Calculated properties

We ran r2SCAN+D3(BJ) on triclinic Sb3Se2S (space group P1) and found that its electronic DOS in a window of about ±0.4 eV centered on the Fermi energy is 0.126 states/eV per atom.